{"compound": "lone Cu adatom on Cu(100) capped with one pseudomorphic Co monolayer", "method": "RPBE", "remark": "not checked against measurements; the added element's arrangement is assumed", "minimum activation energy for surface diffusion by hopping [eV]": 0.497, "activation energy for adatom exchange with a surface atom [eV]": 0.336}